Calculated properties

According to r2SCAN on r2SCAN+rVV10 geometries, an F atom (bonded to Si of the surface) of reacted XeF2 (split into Xe (with no bond to the surface), F (on Ge) and F (on Si)) on Si<sub>0.5</sub>Ge<sub>0.5</sub>(100) with OH and H coadsorbed at the Si and Ge sites, respectively, of every dimer, on alternate sides of the row (coverage 0.82 per nm²) (remark: one random arrangement of the alloy; other products may be lower) has an atoms-in-molecules (AIM) charge on F in the ground state of -0.87 e, a final-state Bader charge of F, including the core-hole charge of -0.07 e and an increase in the adsorbate's Bader electron population with the core hole (an overestimate of the charge transfer) of 0.17. At the r2SCAN on r2SCAN+rVV10 geometries level, an F atom (bonded to C, and to Ti of the surface) of intact adsorbed CH3F on bare (001) surface of C54-TiSi<sub>2</sub> (coverage 0.64 per nm²) (remark: the thin slab distorts; the surface is metastable, as it has a lower form) shows an atoms-in-molecules (AIM) charge on F in the ground state of -0.70 e, a final-state Bader charge of F, including the core-hole charge of -0.04 e and an increase in the adsorbate's Bader electron population with the core hole (an overestimate of the charge transfer) of 0.53. At the r2SCAN on r2SCAN+rVV10 geometries level, an F atom (bonded to Cl; accepting an H bond from O) of intact adsorbed ClF3 on hydroxylated monoclinic ZrO<sub>2</sub>(-111) surface (4.5 bridging OH/nm²) (coverage 0.75 per nm²) (remark: at best metastable, as a reacted form is lower) shows an atoms-in-molecules (AIM) charge on F in the ground state of -0.47 e. At the r2SCAN on r2SCAN+rVV10 geometries level, an F atom (bonded to C; one of 2 alike) of intact adsorbed CHF3 on clean (100) facet of the cubic polymorph of TaN (distorted structure) (coverage 0.65 per nm²) (remark: the thin slab distorts; the surface is metastable, as it has a lower form) shows an atoms-in-molecules (AIM) charge on F in the ground state of -0.66 e. According to r2SCAN on r2SCAN+rVV10 geometries, an F atom (in CF2; bonded to C; one of 2 alike) of reacted CF2 (inserted into a surface Si-N bond) on NH<sub>2</sub>-, OH- and NH-terminated amorphous Si<sub>2</sub>N<sub>2</sub>O (1.7, 3.4 and 3.4 per nm², respectively) (coverage 0.85 per nm²) (remark: one small patch, and a learned potential made the glass; the surface is metastable, as it has a lower form; other products may be lower) has an atoms-in-molecules (AIM) charge on F in the ground state of -0.68 e, a final-state Bader charge of F, including the core-hole charge of 0.04 e, an increase in the adsorbate's Bader electron population with the core hole (an overestimate of the charge transfer) of 0.39 and a highest minus lowest initial-state F 1s core-level shift (CLS) among like atoms of 0.11 eV. According to r²SCAN, a complex of a fluorine substitutional on oxygen and a germanium monovacancy in α-quartz germanium dioxide (charge -3, atom: F with 1 Ge at 1.72 Å, part of the defect) has a QTAIM atomic charge of F in the ground state of -0.71 e. At the r2SCAN on r2SCAN+rVV10 geometries level, an F atom (in F4W; bonded to W; one of 2 alike) of the adsorbed product of the step O-H* + O-WF5* → (O)2WF4* + HF (earlier: WF6 binds at O-H and loses F as HF) on (101) surface of α-cristobalite SiO<sub>2</sub> with a single-silanol density of 4.9 nm⁻² (coverage 0.61 per nm²) (remark: the product may have lower forms; less sure, as electrons probably drifted into a level that the hole pulls down) shows a final-state Bader charge of F, including the core-hole charge of 0.06 e and an increase in the adsorbate's Bader electron population with the core hole (an overestimate of the charge transfer) of 0.34. According to r2SCAN on r2SCAN+rVV10 geometries, an F atom (in F3S, which has no bond to the surface; bonded to S; F-S 1.58 Å; one of 2 alike) of reacted SF6 (split into F3S (with no bond to the surface), 2 × F (on In) and F (on P)) on clean InP(110) (coverage 0.68 per nm²) (remark: other products may be lower; less sure, as electrons probably drifted into a level that the hole pulls down) has a final-state Bader charge of F, including the core-hole charge of 0.04 e and an increase in the adsorbate's Bader electron population with the core hole (an overestimate of the charge transfer) of 0.31.